[PET-OMat-S (machine-learned potential)] MnPt7 in I4/mmm, No. 139: shear modulus (VRH average) = 57.40 GPa, Hill Young's modulus EH = 157.0 GPa, Hill-averaged Poisson ratio = 0.368, longitudinal sound speed in the polycrystalline material = 3.793 km s⁻¹, polycrystalline transverse sound velocity = 1.734 km s⁻¹, Debye temperature derived from elastic moduli = 233.6 K
[r2SCAN+rVV10] SnSiTe3 in P-31m, +1.5% biaxial strain in the (0001) plane: average volume per atom = 32.1 A^3/atom
[PBEsol] TaGeNi12Ga2 in I4/mmm, No. 139: formation enthalpy = -0.35 eV/atom
[TM] Ta2Co in I4/mcm, +2% biaxial strain in the (110) plane (remark: doubtful: the average over energy may be far from the value at the Fermi level itself, and can even change the other way): near-Fermi-level density of states (DOS, window half-width ≈ 0.2 eV) = 0.897 states/eV per atom